At the MACE-MPA-0 (machine-learned potential) level, TiMnSe8 (space group P422) shows a bulk modulus of 27 GPa.
According to PBEsol, Co3Cu2Ni (space group C2/m) (with the lattice vectors of Co3Cu2Al) has a theoretical energy gap of 0.00 eV.
At the r2SCAN+rVV10 level, C2H7N3O2 (space group P-1) (at 4 GPa) shows a harmonic mean of the directional hole effective masses of 2.619 mₑ.
According to r2SCAN, CoNi4Cu3 (space group P2/m) ((001) plane strained biaxially by +2%, remaining dimensions unchanged) has a theoretical energy gap of 0.00 eV.
According to LDA, Y3GaO (space group Pm-3m) has a Poisson's ratio (Voigt–Reuss–Hill average) of 0.259, an isotropic aggregate VP of 5.414 km/s, a speed of sound (shear waves, polycrystal) of 3.087 km/s and an elastic Debye temperature θD of 379.4 K.
According to r2SCAN, Ti4GaSn (space group P-6m2) (+1% biaxial strain in the (0001) plane, other dimensions held) has a theoretical energy gap of 0.00 eV.
According to SevenNet-l3i5 (machine-learned potential), Fe3Co3Mn2 (space group Fmmm) has a volume of 10.9 A^3/atom.
At the MS2 level, zinc selenide (space group R3m) ((0001) plane strained biaxially by +1.5%, remaining dimensions unchanged) shows a theoretical energy gap of 1.49 eV. Experiment gives unstrained ZnSe (F-43m) a band gap of 2.71 eV (direct).
At the sX-LDA level, C4H4I2ZnN2 (space group Imma) (at 1.5 GPa) shows a theoretical minimum vertical band gap of 2.388 eV.
According to HSE06, BaRuO4 (space group I41/amd) (with the lattice vectors of CaRuO4) has an onset of the high-absorption region (α ≥ 10/μm) of 4.619 eV, an optical reflectivity at a wavelength of 589 nm of 13.91 %, an index of refraction n for 589 nm light of 2.190, an Im(ñ) at 589 nm of 0.000, an index of refraction n for 193 nm light of 2.575 and an Im(ñ) at 193 nm of 0.656.
According to PET-OMat-S (machine-learned potential), In8As3Sb5 (space group C222) (uniaxial strain ∥ [100]: -2.4%, transverse dimensions constant) has a strain-induced change in total energy of 7.211 meV per atom and a σ_uniaxial (tensile > 0) of -3.599 GPa.
At the RPA@r2SCAN level, Ag3Sn4 (space group P-3m1) shows a heat of formation of 0.15 eV atom⁻¹.
According to HSE06, CFTS (space group Fmm2) has a total magnetic moment per atom of 0.00 μB per atom.
According to r2SCAN+D3(BJ), Nb3Te2 (space group I4/mmm) has a unit cell dimension a of 3.490 Å, a c lattice constant of 18.22 Å, a ρ of 7.990 g/cm³, an average distance from each atom to its closest neighbor of 2.878 Å, a minimum first-shell distance around Nb of 2.874 Å and a d_max from Nb to its first coordination shell of 3.018 Å.
According to PBEsol, ZrHfSiGe (space group Pmmm) (with the lattice vectors of ZrTiSiGe) has an electronic density of states near the Fermi level (within about 0.2 eV) of 0.385 states/eV per atom and a mean carrier speed at the Fermi energy of 5.430 10⁵ m/s.
At the PBEsol level, LuZnPO (space group R-3m) (-1.2% [0001] uniaxial strain) shows a strain-induced change in total energy of 1.312 meV per atom and a σ_uniaxial (tensile > 0) of -2.151 GPa.
According to HSE06, V6RhPd (space group Pm-3) has a volume of 13.3 A^3/atom.
According to OFR2, MoCo4Al5 (space group P4/mmm) has a volume of 11.9 A^3/atom.
According to PET-MAD-S 1.6 (machine-learned potential), ZrPo (space group P63/mmc) (+1.5% uniaxial strain along [1-100]) (remark: without LO-TO splitting) has a maximum zone-center phonon frequency (no LO-TO splitting) of 163 cm⁻¹.
At the PET-OMat-S+D3(BJ) (machine-learned potential) level, CaMnF6 (space group P312) shows a bulk modulus of 44 GPa.
According to HSE06, NiAs-type BaO (space group P63/mmc) (-2.4% biaxial strain in the (11-20) plane) has an onset of the high-absorption region (α ≥ 10/μm) of 5.139 eV, an optical reflectivity at a wavelength of 589 nm of 11.03 %, an index of refraction n for 589 nm light of 1.994, an Im(ñ) at 589 nm of 0.000, an index of refraction n for 193 nm light of 2.495 and an Im(ñ) at 193 nm of 0.804. Measurements on unstrained BaO (Fm-3m) find a refractive index of 1.98 (at 589 nm, made by fusion).
At the rev-vdW-DF2 level, Al2Ga2SSe5 (space group P-3m1) shows a heat of formation of -0.66 eV atom⁻¹.
At the HSE06 level, PbMg2As2O8 (space group R-3) (with the lattice vectors of BaMg2As2O8) shows a theoretical energy gap of 4.84 eV.
According to HSE06, V4C2InSn (space group P-6m2) has a heat of formation of -0.44 eV atom⁻¹.
According to HSE06+D3, C14H14Cl2HgN2O (space group P-1) has a theoretical energy gap of 2.91 eV.
At the PBEsol level, Fr2Bi3 (space group Fmmm) shows a volume of 45.4 A^3/atom.
At the PBEsol+U+SOC level, hexalithium uranate (space group R-3m) shows a harmonic mean of the directional hole effective masses of 2.459 mₑ.
At the HSE03 level, L10 CoPt ((001) biaxial strain, ε = -1.5%) shows a mean biaxial stress (tension positive) of -2.295 GPa.
According to PET-OMat-S (machine-learned potential), Y3Pd3CdIn2 (space group Amm2) has a volume of 22.1 A^3/atom.
According to PBEsol, Hf3Nb3Pt2 (space group Pmm2) has a heat of formation of -0.52 eV atom⁻¹.
At the HSE06 level, HfRh2Cu (space group P4/mmm) shows an electronic density of states near the Fermi level (within about 0.2 eV) of 0.410 states/eV per atom and a mean carrier speed at the Fermi energy of 5.556 10⁵ m/s.
At the PBEsol level, Mg4Zr4NiPd7 (space group Cm) shows a volume of 17.2 A^3/atom.